First-principles data

transition-state theory on rev-vdW-DF2//r2SCAN+rVV10 gives the etch step NF3(g) → 2 F (each on 3 Ni) + NF (on 3 Ni) (NF3 breaking its N-F bond) on bare Ni(111) (0.83 nm² cell) (remark: not checked against measurements) a log10 of the rate of crossing the barrier in s⁻¹ (from the gas at 1 Torr, per free site, 250 °C) of 4.1 and a log10 of the rate of crossing the barrier in s⁻¹ (from the gas at 1 Torr, per free site, 600 °C) of 3.5.
PBEsol predicts that the band of the antisymmetric Si-C stretch of CH3 bonded to Si (mixed with the rock of CH3 bonded to Si; one mode per cell) at the reacting site after the step O-H* + SiMe3(NMe2) → O-SiMe3* + HNMe2 on hydroxylated (101) face of α-cristobalite SiO2 with 4.9 OH nm⁻² present as single silanols (1.6 nm² supercell) (remark: the product may have lower forms) has a mean length of the stretching bonds of 1.867 Å.
rev-vdW-DF2//r2SCAN+rVV10 gives the reaction NH3(g) → NH2* + H* (dissociative adsorption; NH2 goes to the Ga atom and H to the N atom) at two bonded surface atoms (bare Ga and bare N) on clean GaN(10-10) with one Mg atom substituted at the nearest same-type surface site not bonded to the reaction site (surface cell area 1.32 nm²) (remark: not checked against measurements) a reaction energy (from the separated reactants to the product) of -2.24 eV.
r2SCAN predicts that an interface-adjacent H interstitial at the coherent Al0.25Ga0.75As/GaAs(001) heterointerface (5.6 Å into the Al0.25Ga0.75As from interface 1, bonded to 1 As + 1 Ga at charge +1, bonded to 1 Al at charge -1) (remark: one site in one model; its depth differs with its charge; the same calculation in HSE06 missed its lab check) has an effective correlation energy U (charge 0) of -0.90 eV.
r2SCAN+rVV10 gives the etch step (*Si)2Si(OH)2 + H2O(g) + H2O(g) → (*Si)Si(OH)3 + *SiH + H2O(g) (H2O breaking the Si-Si back bond, with a second H2O as the proton's relay; once the site has reacted with 1 H2O) on Si0.5Ge0.5(100)-(2×1), with one H on each dimer atom (at the Si that starts bonded to O at 1.64, O at 1.65, Si at 2.36 and Si at 2.36 Å, whose 2.36 Å bond breaks, 1.22 nm² cell) (remark: this method missed its lab check on barriers; one random arrangement of the alloy) an activation barrier (from the adsorbed state) of 1.46 eV, a transition-state energy (relative to the separated reactants) of 0.35 eV and a reverse barrier (from the adsorbed products) of 1.57 eV.
HSE06 on r2SCAN geometries predicts that Ga on Si's site at the Frank partial of vacancy type in Si (space group Fd-3m) (Burgers vector 1/3⟨111⟩, line along ⟨110⟩, fault plane (111), core structure: 5/7 ring, with every atom fourfold, one defect per 15.4 Å of line) (remark: not checked against measurements) has a most stable charge state (at the core, Fermi level at mid-gap) of -1 e, a most stable charge state (in the bulk, Fermi level at mid-gap) of -1 e, a transition level above the bulk valence band (+1/0, at the core) of 0.49 eV and a transition level above the bulk valence band (0/-1, at the core) of 0.56 eV.
optB86b-vdW gives a 6-layer stack of BN in Ab Ca Ab Bc Ca Ab stacking (registry given bottom first, anions in caps) (remark: not checked against measurements) a calculated band gap of 3.92 eV.
HSE06 on r2SCAN geometries predicts that an O atom (bonded to 2 Ga and 1 Zn; 3.03 Å from the defect) at an O vacancy holding one H (charge +1; as H on metal; the missing O was bonded to 2 Ga and 1 Zn; nearest metals Ga at 1.6 Å, Zn at 1.9 Å, Ga at 2.1 Å, Zn at 3.4 Å and Zn at 3.7 Å) in a-Ga-Zn-O (cation ratio Ga:Zn = 2:1) (remark: such values missed their lab check; a learned potential made the glass) has a quadrupole coupling C_Q of ¹⁷O of -5.14 MHz.
r2SCAN+rVV10 predicts that ferroelectric orthorhombic (Pca2_1) Hf0.5Zr0.5O2(001) sandwiched between RuAl(110) electrodes under short-circuit conditions (8 cation planes thick, ordered alloy, CsCl-type RuAl strained to fit the film, abrupt single-domain model, polarization counted from cubic fluorite, with 1/2 O added for each outermost cation at its top interface, polarized away from the top interface, at the interface that the polarization points toward) (remark: not checked against measurements; the film reconstructed here) has an areal density of contacts from the film's Zr to the electrode's Al of 6.3 per nm², a shortest length of contacts from the film's Zr to the electrode's Al of 2.79 Å, a mean length of contacts from the film's Zr to the electrode's Al of 3.04 Å, an areal density of contacts from the film's Hf to the electrode's Al of 6.3 per nm², a shortest length of contacts from the film's Hf to the electrode's Al of 2.81 Å and a mean length of contacts from the film's Hf to the electrode's Al of 3.19 Å.
r2SCAN molecular dynamics gives the recoil ejection of H2O from the surface of amorphous HfO2 with 6.7 OH per nm², then modified (added HCl: 0.8 per nm²) (kick along the outward normal to the group H2O as a whole, which has 1 O-Hf bond to the surface and whose O lies 0.73 Å below the highest atom, 1.19 nm² cell at 0 K, one trajectory after a recoil of 1.911 eV) (remark: may be off, as the trajectory didn't conserve energy well; a learned potential made the glass) a greatest force pulling the H2O back of 1.34 eV/Å, a rise of the H2O at the greatest force of 0.56 Å, an angle of its flight from the normal (as the H2O comes clear) of 23 degrees, a kinetic energy of its lateral motion (as the H2O comes clear) of 0.04 eV, a kinetic energy of its rotation and vibration (as the H2O comes clear) of 0.02 eV and a kinetic energy of the slab (as the H2O comes clear) of 0.18 eV.
transition-state theory with Eckart tunneling on PW6B95-D3(BJ)//ωB97X-D3(BJ) predicts that the insertion reaction VOCl3 + SiCl2 → VO(SiCl3)Cl2 in the gas phase (remark: the same calculation in ωB97M-V missed its lab check on rates; part of the path wasn't followed, so the barrier may be higher; overstated, as the saddle lies below the reactants; may be far slower at low pressure) has a log10 of the rate constant in cm³ molecule⁻¹ s⁻¹ (100 °C, high-pressure limit) of -14.0, a log10 of the rate constant in cm³ molecule⁻¹ s⁻¹ (200 °C, high-pressure limit) of -14.2, a log10 of the rate constant in cm³ molecule⁻¹ s⁻¹ (300 °C, high-pressure limit) of -14.2 and a log10 of the rate constant in cm³ molecule⁻¹ s⁻¹ (400 °C, high-pressure limit) of -14.3.
HSE06-D3(BJ)//r2SCAN+rVV10 gives the reaction In(CH3)2* → InCH3* + CH3* (decomposition of an adsorbed fragment; the group's CH3 moves to a surface Al atom that is three or more bonds from its site, and its In atom bonds to a surface N atom that is two bonds from its site) at two bonded surface atoms (Al-H and N-In(CH3)2) on otherwise clean AlN(10-10) (1.23 nm² cell) (remark: its k-points omit Γ, so the gap may be too wide) a calculated gap of the thin slab with its surface states (before the step) of 4.10 eV, a highest occupied level of the slab (before the step, relative to vacuum) of -6.29 eV, a lowest unoccupied level of the slab (before the step, relative to vacuum) of -2.19 eV and a calculated gap of the thin slab with its surface states (with the products adsorbed) of 3.33 eV.
r2SCAN with HSE06 band edges predicts that Re on Y's site in YAG (Y3Al5O12) (space group Ia-3d) (remark: spin-orbit coupling matters here, and is left out; less sure for a partly filled d or f shell; the host's gap may be too narrow) has a transition level above valence band (+2/+1) of 2.65 eV, a transition level below conduction band (+2/+1) of 3.60 eV, a transition level above valence band (+1/0) of 3.96 eV, a transition level below conduction band (+1/0) of 2.29 eV, a transition level above valence band (0/-1) of 4.97 eV and a transition level below conduction band (0/-1) of 1.28 eV.
HSE06 predicts that Al on Y's site in cubic Y2O3 (space group Ia-3) (on the Y site with 6 O neighbours at a mean 2.28 Å, net spin 1 μB at charge +1 and 0 μB at charge 0) (remark: such values missed their lab check) has an emission width at 0 K (electron capture at charge +1) of 0.56 eV.
HSE06 on r2SCAN geometries predicts that an O atom (bonded to 1 In, 1 Ga and 1 Zn; 2.65 Å from the defect) at an O vacancy with one H 2.3 Å away (charge -1; as H on metal; the missing O was bonded to 2 In and 1 Zn; the metals nearest to the vacant site are In at 1.6 Å, In at 1.8 Å, Zn at 2.3 Å, Zn at 2.8 Å and Zn at 3.3 Å) in amorphous In-Ga-Zn oxide (In:Ga:Zn = 2:1:2) (remark: such values missed their lab check; a learned potential made the glass; metals trap two of the electrons, and in HSE06 such forms are almost never as stable as charge +1) has a quadrupole coupling C_Q of ¹⁷O of 4.67 MHz.
ωB97X-D3(BJ) predicts that the transition state of the gas-phase abstraction Si(CH3)3(N(CH3)2) + NH2 → Si(CH3)3(N(CH2)(CH3)) + NH3 (on the doublet potential energy surface) has a magnitude of the imaginary frequency of 1050 cm-1, a total Hirshfeld charge on the first reactant's atoms of 0.10 e and a net spin population on the first reactant's atoms of 0.40.
PBEsol predicts that adsorbed atomic N on the (111) surface of Al (space group Fm-3m) (surface: vicinal (332) (unreconstructed), step: B (close-packed, triangular microfacet), terrace width: 13.1 Å, coverage: 1 N/8.5 Å of step, site: mid-terrace hcp hollow, coordination: 3 Al_terrace) (remark: not checked against measurements) has an energy relative to its best terrace site of 0.12 eV.
HSE06 predicts that an O atom (bonded to 2 Si at 1.58 to 1.74 Å with an angle of 141°; 2.7 Å from the defect's centre; 2.5 Å into the amorphous SiO2 from the Si0.75Ge0.25/SiO2 interface at the channel's upper face) at a Si dangling bond (backed by one Ge, one O and one Si) with added O (charge -1; 0.3 Å into the amorphous SiO2 from the Si0.75Ge0.25/SiO2 interface at the channel's upper face) in a stack of HfO2/SiO2 on Si0.75Ge0.25(001) pseudomorphically strained to Si (remark: one small model of the interface; the alloy is an ordered stand-in) has an intrinsic-atomic-orbital (IAO) charge of O (ground state) of -0.94 e.
RPBE//rev-vdW-DF2 predicts that the surface step Si3H8* → SiH3SiH2* + SiH3* on CoSi(100), cobalt/silicon-terminated, precovered by 0.6 iPr-dad per nm² (1.56 nm² cell, iPr-dad: 1,4-diisopropyl-1,4-diazabutadiene) (remark: an adsorbate has partly split; an adsorbed state may be short-lived; it may split as it lands) has an activation barrier from the adsorbed reactant of 0.45 eV.
r2SCAN gives Mo at the coincidence interface between Cu(111) and bcc Ta(110) (solute on the most compressed Cu position, 1 solute per 0.78 nm² of interface area, 14:10 surface unit-cell matching, 10.2° relative rotation, Ta strains 3.1% and -2.7%) (remark: not checked against measurements; an idealized interface, with no sites tried inside the Ta) a segregation energy from a substitutional site in bulk Cu (negative if bound) of -0.15 eV.
RPBE on rescaled r2SCAN geometries gives F trapped at a vacancy of B in ZrB2 (space group P6/mmm) (F coordinated by 3 Zr and 4 B, vacancy formation energy included, F from HF releasing H2, removed B referenced to elemental B) (remark: not checked against measurements) a solution energy (without zero-point energy) of 5.73 eV and a solution energy (with zero-point energy from r2SCAN) of 5.71 eV.
DD-PBE0 on HSE06 geometries gives the Mg(Si)–Ti(Si) complex in β-Si3N4 (charge -1, spin 1/2, about C1 symmetry, nucleus: Si with 4 N at 1.72 to 1.74 Å, 1.74 Å from the atom with the most spin, the higher in isotropic coupling's size of 2 such) (remark: the isotropic part lacks core polarization) an isotropic ²⁹Si hyperfine coupling a of 28.9 MHz and an axial ²⁹Si hyperfine coupling b (A∥ = a + 2b) of 0.25 MHz.
PBEsol predicts that perovskite-type SrHfO3 in which tin replaces 4 of the hafnium atoms in 8 formula units (single SQS realization, relaxed to zero stress then held at constant strain, P-1 symmetry, a ≤ b ≤ c in the pseudocubic frame, monodomain state at 0 K) (remark: the same calculation in r2SCAN+rVV10 missed its lab check) has a mean static permittivity of 21.9, a static permittivity along a of 22.6, a static permittivity along b of 21.7 and a static permittivity along c of 21.3.
r2SCAN+rVV10 predicts that the reaction GaBr2* + F* → GaFBr2(g) at the added Ga atom (originally bonded to 6 F) on GaF3(01-12) surface with one added formula unit of GaF3 (surface unit cell of 2.01 nm²) (remark: not checked against measurements; a state may be metastable) has a desorption energy of the etch product of 2.62 eV.
LAK on r2SCAN geometries gives Zn2SnO4 (P4122) containing 7.7×10²⁰ cm⁻³ substitutional Ti on Zn sites (3.12% site fraction) (r2SCAN cell dimensions of the dopant-free crystal, periodic neutral dopants on 6-coordinate sites with O ligands, spin-orbit effects excluded) (remark: the same calculation in HSE06 missed its lab check) a calculated change in the band gap (undoped host with as many electrons in jellium) of -0.004 eV, a rise of the absorption edge (undoped host with as many electrons in jellium) of 0.940 eV, an optical effective mass (undoped host with as many electrons in jellium) of 0.399 m_e and a unscreened plasma energy (undoped host with as many electrons in jellium) of 1.63 eV.
optB86b-vdW on r2SCAN geometries gives Ir diffusing by the vacancy mechanism in Ti2N (space group P42/mnm) (Ti-substitutional, in a pair with V_Ti, rich limits at Δμi = 0 or zero vacancy formation energy, whichever is reached first, without other compounds) (remark: the same calculation in r2SCAN missed its lab check; diffusion in real samples may be far faster) an activation energy of diffusion with equilibrium vacancies (Ti-rich) of 5.61 eV and an activation energy of diffusion with equilibrium vacancies (N-rich) of 3.43 eV.
RPBE on r2SCAN geometries gives a vanadium atom occupying an Os lattice site in OsAl (space group Pm-3m) a magnetic moment of V of 0.82 μB.
RPBE predicts that a single F adatom on Mo(100) (remark: the same calculation in r2SCAN+rVV10 missed its lab check on barriers; the search for paths was incomplete) has a hopping diffusion barrier in the easiest direction of 0.053 eV.
ωB97X-D3(BJ) predicts that the reactant complex of the gas-phase protolysis Ru(Me-amd)2(CO)2 + (CH3)3CNH2 → Ru((CH3)3CNH)(Me-amd)(CO)2 + HMe-amd (singlet; HMe-amd: N,N'-dimethylacetamidine, Me-amd: N,N'-dimethylacetamidinate) has a Ru-N distance (bond that the reaction breaks) of 2.09 Å, a Ru-N Mayer bond order (bond that the reaction breaks) of 0.58, a H-N distance (bond that the reaction breaks) of 1.04 Å, a H-N Mayer bond order (bond that the reaction breaks) of 0.88, a Ru-N distance (bond that the reaction forms) of 2.18 Å and a Ru-N Mayer bond order (bond that the reaction forms) of 0.42.
HISS gives N on C's site with added H near the interface of nitrided SiO2 on the polar faces of 4H-SiC (6.4 Å into 4H-SiC from interface 1, Si face (0001) of 4H-SiC against nitrided SiO2) (remark: one site in one model; its depth differs with its charge; the same calculation in HSE06 missed its lab check) a transition level above valence band of 4H-SiC (+2/0) of 1.47 eV.
r2SCAN gives the Ru-O pair (Ru on Ir's site and O off-centre on a vacant Ir site) in Ir (space group Fm-3m) (4.56 Å pair in a 108-site cell, parent sites 3.85 Å apart, no host atom common to both first shells, O–Ir coordination number 3) a shortest O-Ir distance of 2.00 Å and a displacement of O off the lattice site of 1.11 Å.
r2SCAN molecular dynamics gives the recoil ejection of AlF2 from the surface of reconstructed a-Al2O3 surface with OH, further modified with 7.2 HF per nm² (AlF2 launched outward along the surface normal with 11.28 eV, all its atoms moving at one velocity, 1 Al-O and 2 Al-F surface bonds, Al 1.99 Å below the highest atom, 1.11 nm² cell at 0 K, single run) (remark: may be off, as the trajectory didn't conserve energy well; a learned potential made the glass) an angle of its flight from the normal (as the AlF3 comes clear) of 15 degrees, a kinetic energy of its lateral motion (as the AlF3 comes clear) of 0.13 eV, a kinetic energy of its rotation and vibration (as the AlF3 comes clear) of 1.46 eV, a kinetic energy of the slab (as the AlF3 comes clear) of 2.24 eV and a largest displacement in the slab (as the AlF3 comes clear) of 3.16 Å.